First-principles data

When the (001) surface of Pb [Fm-3m] (14.8 Å film) is calculated with EAM (force field), the γ_surf is 0.61 J/m2. When Pb (fcc, Fm-3m) is measured, the mean surface energy is 0.6 J/m².
We ran GGA-PBEsol on a (010)-oriented surface of orthorhombic PtPdSi2 [Pmc2_1, #26] (slab thickness = 6.1 Å) (remark: doubtful: it includes the strain energy of another functional's geometry) and found that its γ_surf is 2.31 J/m2.
When a (010)-oriented surface of orthorhombic Fe2Co [Fmmm, #69] (slab thickness = 10.1 Å) is calculated with PW91 (remark: doubtful: it includes the strain energy of another functional's geometry), the γ_surf is 2.31 J/m2.
We ran LDA on a (010)-oriented surface of orthorhombic SnSiO4 [Cmmm, #65] (slab thickness = 16.1 Å) and found that its γ_surf is 1.54 J/m2.
When a (10-11)-oriented surface of rhombohedral Mo2N [R-3m, #166] (slab thickness = 7.4 Å) is calculated with MACE-MPA-0 (machine-learned potential), the γ_surf is 1.76 J/m2.
When a (11-20)-oriented surface of rhombohedral YAlO3 [R-3c, #167] (slab thickness = 5.3 Å) is calculated with GGA-PBEsol, the γ_surf is 1.35 J/m2.
When a (010)-oriented surface of orthorhombic Au2O3 [Fdd2, #43] (slab thickness = 6.5 Å) is calculated with SevenNet-l3i5 (machine-learned potential), the γ_surf is 0.86 J/m2.
We ran PBE+D3(BJ) on the (11-20) surface of Al2GaP2As [P3m1] (5.9 Å film) (remark: doubtful: it includes the strain energy of another functional's geometry) and found that its γ_surf is 1.08 J/m2.